Computed values

(101) surface of α-cristobalite SiO₂ with a single-silanol density of 4.9 nm⁻², C atom (in C11H24N3Zr; bonded to H, 2 C and Zr; one of 5 alike) of reacted ZrCp(NMe2)3 (turned into C11H24N3Zr (with H from the slab, on O)), coverage = 0.61/nm2 by HSE06 ΔSCF on r2SCAN+rVV10 geometries (remark: its lab check passed, but had no case like this; other products may be lower) -> core-level C 1s binding energy (from the vacuum level of the adsorbate-free surface, calibrated to one measured line) 290.49 eV